{"formula": "CoRe₂O₈", "sg": "P3̄m1", "case": "two-dimensional crystal, 2-layer", "xc": "OFR2", "electronic density of states near the Fermi level (within about 0.2 eV) [states/eV per atom]": 0.268, "spin polarization around the Fermi energy [%]": -100, "largest local magnetic moment (spin contribution) [μ_B]": 2.591}
{"formula": "tantalum dihydride (TaH₂)", "case": "film with its surfaces parallel to the (111) planes, ≈10 Å thick, H → O substitution at the outermost H sites", "xc": "DFT-HSE06", "remark": "doubtful: the average over energy may be far from the value at the Fermi level itself, and can even change the other way", "electronic density of states near the Fermi level (within about 0.2 eV) [states/eV per atom]": 0.389}
{"formula": "CaY₂Ru", "case": "film with its surfaces parallel to the (110) planes, approximately 10 Å thick, indexed in the ordered unit cell, with Mg on the outermost Ca sites", "xc": "vdW-DF3-opt1", "electronic density of states near the Fermi level (within about 0.2 eV) [states/eV per atom]": 0.902}
{"formula": "La₂AgSi(010) surface", "sg": "P2₁/m", "case": "film thickness 8.8 Å", "xc": "r2SCAN+rVV10", "electronic density of states near the Fermi level (within about 0.2 eV) [states/eV per atom]": 0.912}
{"formula": "LaCuZnGa₂(100) surface", "sg": "I4̄m2", "case": "film thickness 8.5 Å", "xc": "DFT-HSE06", "electronic density of states near the Fermi level (within about 0.2 eV) [states/eV per atom]": 0.474}
{"formula": "YHfIr₂", "sg": "P4/mmm", "xc": "DFT (LDA)", "electronic density of states near the Fermi level (within about 0.2 eV) [states/eV per atom]": 0.649, "average Fermi velocity [10⁵ m/s]": 3.650}
{"formula": "iron platinum (FePt)", "sg": "C2/m", "case": "(100) surface, film thickness 4.3 Å", "xc": "DFT-PBEsol", "electronic density of states near the Fermi level (within about 0.2 eV) [states/eV per atom]": 0.960, "spin polarization around the Fermi energy [%]": -54.05, "largest local magnetic moment (spin contribution) [μ_B]": 2.966}
{"formula": "TaRu₃(0001) surface", "sg": "P6₃/mmc", "case": "film thickness 8.7 Å", "xc": "vdW-DF-cx", "remark": "doubtful", "electronic density of states near the Fermi level (within about 0.2 eV) [states/eV per atom]": 0.968}
{"formula": "Sc4ZrRh", "sg": "C2/m", "case": "(110) surface, 6.3 Å film", "xc": "BEEF-vdW", "electronic density of states near the Fermi level (within about 0.2 eV) [states/eV per atom]": 1.216}
{"formula": "Zr₂TiGe₂", "sg": "P4/mbm", "xc": "r2SCAN+SOC", "electronic density of states near the Fermi level (within about 0.2 eV) [states/eV per atom]": 0.896}
{"formula": "LaHg₂(112̄0) surface", "sg": "P6/mmm", "case": "film thickness 12.5 Å", "xc": "rev-vdW-DF2", "electronic density of states near the Fermi level (within about 0.2 eV) [states/eV per atom]": 0.847}
{"formula": "PtAu₃", "sg": "P6̄m2", "xc": "DFT (LDA)", "electronic density of states near the Fermi level (within about 0.2 eV) [states/eV per atom]": 0.371, "average Fermi velocity [10⁵ m/s]": 9.318}
{"formula": "BaFeRhP₂", "sg": "I4̄m2", "xc": "DFT-r2SCAN", "electronic density of states near the Fermi level (within about 0.2 eV) [states/eV per atom]": 0.364}
{"formula": "SrHfIr2Al", "sg": "I-4m2", "case": "(100) surface, 12.7 Å film", "xc": "DFT-r2SCAN", "electronic density of states near the Fermi level (within about 0.2 eV) [states/eV per atom]": 0.519}
{"formula": "Pt₂PdGe₄(112̄0) surface", "sg": "R3̄m", "case": "film thickness 7.9 Å", "xc": "DFT-r2SCAN", "electronic density of states near the Fermi level (within about 0.2 eV) [states/eV per atom]": 0.382}
{"formula": "Sc₆TaO₁₂(101̄1) surface", "sg": "R3̄", "case": "film thickness 11.8 Å", "xc": "DFT-HSE06", "electronic density of states near the Fermi level (within about 0.2 eV) [states/eV per atom]": 0.270}
{"formula": "UCu₂P₂(112̄0) surface", "sg": "P3̄m1", "case": "film thickness 7.7 Å", "xc": "DFT (LDA)", "electronic density of states near the Fermi level (within about 0.2 eV) [states/eV per atom]": 1.240, "spin polarization around the Fermi energy [%]": 98.27, "largest local magnetic moment (spin contribution) [μ_B]": 1.970}
{"formula": "CoCu(101̄1) surface", "sg": "R3̄m", "case": "film thickness 6.4 Å", "xc": "DFT-HSE06", "remark": "doubtful: the cells may be in different spin or electronic states, so their differences needn't come from the stated change", "electronic density of states near the Fermi level (within about 0.2 eV) [states/eV per atom]": 0.283, "spin polarization around the Fermi energy [%]": -13.53}
{"formula": "Sc₆IrAs₂(101̄0) surface", "sg": "P6̄2m", "case": "film thickness 6.3 Å", "xc": "DFT-r2SCAN", "electronic density of states near the Fermi level (within about 0.2 eV) [states/eV per atom]": 0.924}
{"formula": "La₄As₂TeS(110) surface", "sg": "Imma", "case": "film thickness 15.3 Å", "xc": "BLYP", "electronic density of states near the Fermi level (within about 0.2 eV) [states/eV per atom]": 0.493}
{"formula": "D022 VPd₃(100) surface", "sg": "I4/mmm", "case": "film thickness 5.7 Å", "xc": "DFT-PBEsol", "remark": "not the ground state", "electronic density of states near the Fermi level (within about 0.2 eV) [states/eV per atom]": 1.101, "spin polarization around the Fermi energy [%]": 56.77, "largest local magnetic moment (spin contribution) [μ_B]": 1.602}
{"formula": "Sc2InS", "case": "(11-20) film, about 9 Å thick (on the ordered crystal's own axes), with Te for the outermost S", "xc": "MS-PBEl", "electronic density of states near the Fermi level (within about 0.2 eV) [states/eV per atom]": 0.709}
{"formula": "Co2Ag2Cu", "sg": "C2/m", "case": "(001) surface, 11.0 Å film", "xc": "DFT-PBEsol", "electronic density of states near the Fermi level (within about 0.2 eV) [states/eV per atom]": 1.138, "spin polarization around the Fermi energy [%]": -72.16, "largest local magnetic moment (spin contribution) [μ_B]": 1.782}
{"formula": "VIrCoAl", "sg": "F4̄3m", "xc": "DFT-PBEsol", "electronic density of states near the Fermi level (within about 0.2 eV) [states/eV per atom]": 0.573, "average Fermi velocity [10⁵ m/s]": 1.861, "spin polarization around the Fermi energy [%]": 92.66, "polycrystalline shear modulus in the Voigt-Reuss-Hill approximation [GPa]": 91.94, "aggregate Young's modulus Y (VRH) [GPa]": 243.9, "C11 [GPa]": 300.6}